Calculated properties

* TaAsO [P21/c]: DFT-LDA density of states within about 0.4 eV of the Fermi level 0.415 states/eV per atom
* NbTaSSe3 [P3m1], +3% biaxial strain in the (0001) plane: DFT-LDA (remark: doubtful) density of states within about 0.4 eV of the Fermi level 0.704 states/eV per atom
* NbSi5C3Ge3 [P3m1], +1.2% biaxial strain in the (0001) plane: rSCAN density of states within about 0.4 eV of the Fermi level 0.248 states/eV per atom
* LaYB6C6 [R3m], -1% biaxial strain in the (0001) plane: GGA-PBEsol density of states within about 0.4 eV of the Fermi level 0.199 states/eV per atom, energy relative to the unstrained cell 0.952 meV/atom, mean in-plane stress, positive in tension -1.523 GPa
* MoReTa2S8 [Pmm2]: r2SCAN+D3(BJ) density of states within about 0.4 eV of the Fermi level 0.461 states/eV per atom
* RuCo2TiSi8 [P4/mmm], on the lattice of RuCo2NiSi8: DFT-LDA density of states within about 0.4 eV of the Fermi level 0.464 states/eV per atom
* Pb9Si7 [Cm], on the lattice of Sn9Si7: LAK density of states within about 0.4 eV of the Fermi level 0.424 states/eV per atom
* TiHfGe2 [Pmmn]: SCAN density of states within about 0.4 eV of the Fermi level 0.425 states/eV per atom
* AlTa3C2 [P63/mmc], +1.2% biaxial strain in the (10-10) plane: r²SCAN density of states within about 0.4 eV of the Fermi level 0.176 states/eV per atom, energy relative to the unstrained cell 5.688 meV/atom, mean in-plane stress, positive in tension 5.720 GPa
* Cu7MnSb4 [Amm2], +2% uniaxial strain along [001], other dimensions held: GGA-PBE density of states within about 0.4 eV of the Fermi level 0.403 states/eV per atom, spin polarisation near the Fermi level -15.26 %, largest spin moment on one atom 3.219 μB, energy relative to the unstrained cell 2.687 meV/atom, uniaxial stress, positive in tension 2.725 GPa
* ZrMoSi4 [P2], -1.6% uniaxial strain along [001]: revTPSS density of states within about 0.4 eV of the Fermi level 0.314 states/eV per atom
* W3PtS8 [P-6m2]: r2SCAN+rVV10 density of states within about 0.4 eV of the Fermi level 0.227 states/eV per atom